DFT results

Task: estimate the DFT-PBEsol result for Li2CdSnBr6 [R3] (+1.5% biaxial strain in the (10-10) plane, other dimensions held).
Answer: lowest optical phonon at the zone centre (negative if imaginary) 49.20 cm⁻¹

Task: estimate the MACE-MPA-0 (machine-learned potential) result for Pt2Mo-type Ni2V.
Answer: lowest optical phonon at the zone centre (negative if imaginary) 146.8 cm⁻¹

Task: estimate the rVV10 result for CdSn2O2Cl2 [C2/m, No. 12].
Answer: lowest optical phonon at the zone centre (negative if imaginary) 60.16 cm⁻¹

Task: estimate the DFT (r2SCAN) result for Ag3Na3Sb2 [R-3m, No. 166] (uniaxially strained by +1% along [0001]).
Answer: lowest optical phonon at the zone centre (negative if imaginary) 41.91 cm⁻¹

Task: estimate the hybrid DFT (HSE06) result for PdCu4La [F-43m, No. 216].
Answer: lowest optical phonon at the zone centre (negative if imaginary) 77.06 cm⁻¹

Task: estimate the DFT-PBEsol result for SrMgIn2 [Fm-3m].
Answer: lowest optical phonon at the zone centre (negative if imaginary) 76.58 cm⁻¹

Q: What does DFT-PBEsol give for Pd2Sc [Fddd, No. 70]?
A: The lowest optical phonon at the zone centre (negative if imaginary) is -41.64 cm⁻¹.

Task: estimate the DFT (r2SCAN) result for CaLaAuZn [F-43m].
Answer: lowest optical phonon at the zone centre (negative if imaginary) 59.68 cm⁻¹, electron-phonon coupling constant λ 0.548 and electrons' mean free path at 300 K 5.240 nm

Task: estimate the hybrid DFT (HSE06) result for Sn2Mg2Sr [I4/mmm, No. 139] (uniaxially strained by +1.2% along [110]).
Answer: lowest optical phonon at the zone centre (negative if imaginary) 34.61 cm⁻¹

Q: What does DFT-PBEsol give for Mg6ZnO7 [I4/mmm] (+1.6% biaxial strain in the (110) plane)?
A: The lowest optical phonon at the zone centre (negative if imaginary) is 103.9 cm⁻¹, the mean lattice thermal conductivity at 300 K is 16.59 W/(m K), the lattice thermal conductivity across the c axis at 300 K is 19.73 W/(m K) and the mean lattice thermal conductivity at 300 K with a single isotope of each element is 17.28 W/(m K).

Q: What does DFT-PBEsol give for AuCsC2 [P4/mmm, No. 123]?
A: The lowest optical phonon at the zone centre (negative if imaginary) is 17.02 cm⁻¹.

Q: What does DFT-PBEsol give for ilmenite-type TaLiO3?
A: The lowest optical phonon at the zone centre (negative if imaginary) is 116.0 cm⁻¹.

Q: What does Stillinger-Weber (force field) give for Zn4CdSe2Te3 [R3m, No. 160] (uniaxially strained by +2% along [1-100])?
A: The lowest optical phonon at the zone centre (negative if imaginary) is 32.51 cm⁻¹.

Task: estimate the DFT (r2SCAN) result for SnCdAsSb [R3m, No. 160] (uniaxially strained by +3% along [0001]).
Answer: lowest optical phonon at the zone centre (negative if imaginary) 40.05 cm⁻¹

Task: estimate the PET-OMat-S+D3(BJ) (machine-learned potential) result for InScS3 [P21/m, No. 11] (uniaxially strained by -0.75% along [010]).
Answer: lowest optical phonon at the zone centre (negative if imaginary) 30.80 cm⁻¹

Q: What does DFT (r2SCAN) give for PtLiRbF6 [P312, No. 149]?
A: The lowest optical phonon at the zone centre (negative if imaginary) is 62.04 cm⁻¹, the mean electronic relative permittivity is 2.137, the long-wavelength refractive index (mean over directions) is 1.462 and the birefringence (extraordinary less ordinary index) is -0.042.